First-principles data

YSc2AlN4 in P2/m | PBEsol | calculated smallest direct gap 0.163 eV
GaAl5N3P3 in Cm, biaxial ε_∥ = -0.5%, (001) plane | PBEsol | energy relative to the unstrained cell 0.409 meV/atom | mean in-plane stress, positive in tension -0.839 GPa